| Compound | Functional | Remark | in-plane (⊥ c) lattice thermal conductivity at 300 K [W/m-K] |
|---|---|---|---|
| InGaO₃ II | DFT-PBEsol | doubtful | 22.64 |